Simulation summary

We ran transition-state theory on rev-vdW-DF2//r2SCAN+rVV10 on the reaction GeCl4(g) + H* → GeCl3* + HCl(g) (exchange with a surface group; the two bonds swap partners) at a surface Si atom on H-terminated Si(001)-(2×1) (2.36 nm² cell) (remark: not checked against measurements) and found that its log10(k/s⁻¹) from the adsorbed state at 800 °C is 6.8.
When the reaction Cl* + H* → HCl(g) (recombinative desorption) at the two atoms of one dimer (Si-Cl and Si-H) on otherwise clean (2×1)-Si(001) with a lone Sb atom right below the active site (2.36 nm² cell) is calculated with rev-vdW-DF2//r2SCAN+rVV10 (remark: r2SCAN+rVV10 missed its lab check on barriers; a lower path may exist; no saddle was found), the activation energy barrier (E<sub>a</sub>) is 2.63 eV.